Calculated properties

We ran HSE06 on r²SCAN geometries on an O atom (bonded to 3 In and 1 Ga at 1.91 to 2.34 Å) in InGaZnO<sub>4</sub> with an amorphous structure (pristine structure from quench run 8) (remark: such values missed their lab check; a learned potential made the glass) and found that its quadrupole coupling C_Q of ¹⁷O is 3.57 MHz.